When CrCo2Ru (P4/mmm, tetragonal) is calculated with r²SCAN, the Fermi-level density of states is 0.70 per eV per atom.

We ran r2SCAN+rVV10 on Nb2Te3Se (P-6m2) and found that its Fermi-level density of states is 0.40 per eV per atom.

We ran r²SCAN on Sc2MgAl (P4/mmm, tetragonal) and found that its Fermi-level density of states is 0.58 per eV per atom.

We ran r²SCAN on CuAu2 (I4/mmm, tetragonal) and found that its Fermi-level density of states is 0.28 per eV per atom.